CH3C(CH)CH2* + O* → CH3C(CH)CH* + OH* step on the (321) surface of Mo by r2SCAN+rVV10//rev-vdW-DF2 (remark: the same calculation in rev-vdW-DF2 missed its lab check) → activation barrier from the separately adsorbed reactants 1.09 eV
amorphous oxide with a metal composition of In:Ga:Zn = 2:1:2, 10 O atoms (those within 4 Å of the defect) at an O vacancy (charge +2; the missing O was bonded to 3 In and 1 Zn; nearest metals In at 2.1 Å, Zn at 2.1 Å, In at 2.3 Å, In at 2.7 Å and In at 3.3 Å) by DFT-r2SCAN (remark: not checked against measurements; a learned potential made the glass; without the cell's charged background, about 0.2 eV higher per unit of positive charge) → mean initial-state O 1s binding-energy shift (relative to the same atoms without the defect) 0.20 eV
gaseous SiF2(NMe2)⁺, singlet, cation of: (dimethylamido)difluorosilicon by ωB97X-D3(BJ) → zero-point energy 2.475 eV
AlCpI2 adsorbed on Al/Rh-terminated RhAl(110) by rev-vdW-DF2 (remark: this method missed its lab check on binding energies; some starts fell apart, so it may be short-lived) → harmonic free energy of adsorption at 10 Pa (200 °C) -1.67 eV, harmonic free energy of adsorption at 10 Pa (300 °C) -1.35 eV, harmonic free energy of adsorption at 10 Pa (400 °C) -1.04 eV
tetragonal rutile tin dioxide, Re substitutional on Sn by DFT-HSE06 → distance from the Re atom to its nearest neighbour, O (charge 0) 2.03 Å, displacement of the Re atom from the lattice site (charge 0) 0.00 Å
HfZrO4 (Pc), C on O's site next to a vacancy of O, polar orthorhombic phase, Hf and Zr in alternate (001) planes, charge +3, spin 1/2, on the O site with 1 Hf and 2 Zr at a mean 2.11 Å and the O site with 2 Hf and 1 Zr at a mean 2.11 Å, about C1 symmetry, nucleus: O with 2 Hf at 2.11 to 2.26 Å and 2 Zr at 2.15 to 2.29 Å, 2.64 Å from the atom with the most spin by DD-PBE0 on HSE06 geometries → isotropic ¹⁷O hyperfine coupling a -12.0 MHz, axial ¹⁷O hyperfine coupling b (A∥ = a + 2b) -3.35 MHz, quadrupole coupling eQVzz/h of ¹⁷O -1.21 MHz, net spin on the atom (in its Voronoi cell) 0.022 electrons
ZrAl (Cmcm), Zr on Al's site by DFT-r2SCAN → relaxation volume (192-site supercell) 8.2 Å³, distance from the defect atom to the nearest Al atom 2.79 Å, displacement of the Zr defect atom from the center of its site 0.17 Å
atomic S adsorbed on H-covered Ru(0001) (1 ML H in fcc sites), coverage 0.99 per nm² by rev-vdW-DF2 → shortest bond from adsorbate S to surface Ru 2.31 Å
amorphous oxide with a metal composition of In:Ga:Zn = 5:1:6, O atom (bonded to 2 In and 2 Zn at 1.90 to 2.21 Å), defect-free, quenched sample 4 by r2SCAN with semicore states (remark: such values missed their lab check; a learned potential made the glass) → quadrupole coupling C_Q of ¹⁷O 1.18 MHz
monoclinic HfO2 (P21/c), Mn on Hf's site, charge -1, spin 2, about C1 symmetry, nucleus: O with 2 Hf at 1.99 to 2.06 Å and 1 Mn at 2.15 Å, 2.15 Å from the atom with the most spin by r2SCAN on HSE06 geometries → quadrupole coupling eQVzz/h of ¹⁷O -1.07 MHz, net spin on the atom (in its Voronoi cell) 0.071 electrons
WAlB (Cmcm) by RPBE (remark: not checked against measurements) → electron-phonon coupling constant λ 0.263, transport electron-phonon coupling constant λ_tr (along a) 0.261, transport electron-phonon coupling constant λ_tr (along b) 0.280, transport electron-phonon coupling constant λ_tr (along c) 0.256, logarithmic average phonon energy ω_log 22.8 meV
O vacancy near the interface of amorphous Al2O3 on cubic bixbyite In2O3(001), 7.3 Å into the bixbyite In2O3 from interface 1, total charge +1, reaction: H in the O vacancy → the vacancy + H on a nearby anion by r2SCAN + harmonic transition-state theory (remark: one path at one site in one model; only H's modes are counted; no tunnelling; not checked against measurements) → kinetic isotope effect on the forward rate, hydrogen over deuterium (at 125 °C) 1.6, kinetic isotope effect on the forward rate, hydrogen over deuterium (at 400 °C) 1.5, kinetic isotope effect on the reverse rate, hydrogen over deuterium (at 125 °C) 5.2, kinetic isotope effect on the reverse rate, hydrogen over deuterium (at 400 °C) 2.7
gas-phase reaction ZrF4 → ZrF3 + F by PBE0-D3(BJ) → Zr-F distance to the leaving ligand in the reactant 1.891 Å, total Wiberg-Mayer bond order to the leaving ligand 0.84, relaxed force constant of the bond that breaks 410 N/m, Bader charge on the leaving ligand in the reactant -0.70 e, electronic dissociation energy to unrelaxed fragments 663 kJ/mol
InAl7N8 (Cm, No. 8), point defect Ag_{In}, an ordered alloy by DFT-HSE06 → distance from the Ag atom to its nearest neighbour, N (charge -2) 2.20 Å, displacement of the Ag atom from the lattice site (charge -2) 0.14 Å
the gas-phase dissociative electron attachment e⁻ + SiMe3(iPr) → SiMe3⁻ + iPr by B2GP-PLYP-D3(BJ)//ωB97X-D3(BJ) (remark: not checked against measurements) → thermochemical threshold energy at 0 K 2.77 eV
amorphous oxide with a metal composition of In:Ga:Zn = 4:2:3, O atom (bonded to 1 In, 2 Ga and 1 Zn; 2.89 Å from the defect) at an O vacancy (charge +2; the missing O was bonded to 2 In, 1 Ga and 1 Zn; nearest metals Ga at 2.1 Å, In at 2.4 Å, In at 2.5 Å, Zn at 2.7 Å and In at 3.0 Å) by DFT-r2SCAN (remark: not checked against measurements; a learned potential made the glass; without the cell's charged background, about 0.2 eV higher per unit of positive charge; with the core hole its sign may differ) → initial-state O 1s binding-energy shift (relative to its element's mean in the defect-free film) 0.52 eV, initial-state O 1s binding-energy shift (relative to the same atom without the defect) 0.37 eV
Rh(CH2CHCHCH2)* + O* → Rh(CH2CHCHCH)* + OH* step on the (111) surface of Rh by r2SCAN+rVV10//rev-vdW-DF2 (remark: the same calculation in rev-vdW-DF2 missed its lab check; the slab's lower magnetic state isn't used) → activation barrier from the separately adsorbed reactants 1.60 eV
breakup of the free negative ion CoBr(CO)2⁻ into Co(CO)2⁻ and Br fragments by ωB97M-V//ωB97X-D3(BJ) (remark: not checked against measurements; unsure, as CCSD(T) disagrees; spin-contaminated; a ground state's spin is unsure) → dissociation energy at 0 K 4.23 eV
AlH(ads) on Cu(111) by RPBE//rev-vdW-DF2 (remark: the same calculation in rev-vdW-DF2 missed its lab check) → formation energy (against Al(s) and H2(g)) 0.01 eV
In-Zn-O in the amorphous phase (In:Zn at. ratio 2:1), H atom (neighbours Zn at 1.75 Å (which has 4 O), In at 2.12 Å (5 O); nearest O at 2.40 and 2.56 Å) with the most spin in its sphere at interstitial H (charge 0; as H on metal; nearest metals Zn at 1.7 Å, In at 2.1 Å, Zn at 3.0 Å, Zn at 3.3 Å and In at 3.4 Å) by LAK on r2SCAN geometries (remark: a learned potential made the glass; the structure isn't a minimum in HSE06; this form is never the stable one in HSE06) → isotropic ¹H hyperfine coupling 745 MHz, principal ¹H hyperfine value (smallest in size) 742 MHz, principal ¹H hyperfine value (middle in size) 743 MHz, principal ¹H hyperfine value (largest in size) 749 MHz
reaction of ZrF4 with N2H4 to form Zr(NH2NH)F3 and HF in the gas phase by transition-state theory with Eckart tunneling on PW6B95-D3(BJ)//ωB97X-D3(BJ) (remark: the same calculation in ωB97M-V missed its lab check on rates) → log10 of the rate constant in cm³ molecule⁻¹ s⁻¹ (100 °C, high-pressure limit) -19.1, log10 of the rate constant in cm³ molecule⁻¹ s⁻¹ (200 °C, high-pressure limit) -17.9, log10 of the rate constant in cm³ molecule⁻¹ s⁻¹ (300 °C, high-pressure limit) -17.1, log10 of the rate constant in cm³ molecule⁻¹ s⁻¹ (400 °C, high-pressure limit) -16.5
an isolated pair of neutral V and Au atoms, lowest electronic state found by scalar-relativistic r2SCAN → highest occupied orbital energy (0.3 Å apart) -5.67 eV, highest occupied orbital energy (0.35 Å apart) -5.55 eV, highest occupied orbital energy (0.4 Å apart) -3.51 eV, highest occupied orbital energy (0.45 Å apart) -3.37 eV, highest occupied orbital energy (0.5 Å apart) -3.40 eV, highest occupied orbital energy (0.6 Å apart) -3.99 eV
amorphous oxide with a metal composition of In:Ga:Zn = 1:1:2, O atom (bonded to 1 In, 1 Ga and 1 Zn; 2.80 Å from the defect) at an O vacancy holding two H (charge +2; as one H on metal and a hydroxyl; the missing O was bonded to 2 In and 2 Zn; nearest metals Zn at 1.8 Å, In at 2.1 Å, In at 2.4 Å, Zn at 3.0 Å and Ga at 3.4 Å) by HSE06 on r2SCAN geometries (remark: such values missed their lab check; a learned potential made the glass) → quadrupole coupling C_Q of ¹⁷O 4.51 MHz
chlorine-passivated Si(100)-2×1 surface with one chlorine atom on each dimer atom, etch step (*Si)2(*SiCl)SiCl + HCl(g) → (*Si)2SiCl2 + *SiHCl (HCl breaking the Si-Si dimer bond; biaxially strained by +2%), 1.23 nm² cell by transition-state theory on rev-vdW-DF2//r2SCAN+rVV10 (remark: r2SCAN+rVV10 missed its lab check on barriers; a lower path may exist) → log10 of the rate of crossing the barrier in s⁻¹ (from the gas at 1 Torr, per free site, 25 °C) -19.0, log10 of the rate of crossing the barrier in s⁻¹ (from the gas at 1 Torr, per free site, 250 °C) -9.7, log10 of the rate of crossing the barrier in s⁻¹ (from the gas at 1 Torr, per free site, 600 °C) -4.6, log10 of the rate constant of crossing the barrier in s⁻¹ (from the adsorbed state, 25 °C) -12.9, log10 of the rate constant of crossing the barrier in s⁻¹ (from the adsorbed state, 250 °C) -2.9